Calculated properties

According to HSE06, a (001) slab of BaCaCuO3 (C2/m) (outermost layer Ba, subsurface O, from the bulk band edges) (remark: The ionisation energy lies outside the usual range, so it may be wrong) has an ionization potential of 2.2 eV.